Computed values

Compound  Space group  Method  Remark  Formation energy [eV/atom]
trigonal CsYSnCl6  P312  hybrid DFT (HSE06)  doubtful: it includes the strain energy of another functional's geometry  -1.98
MoNi2  P6/mmm  DFT-PBEsol  -  -0.09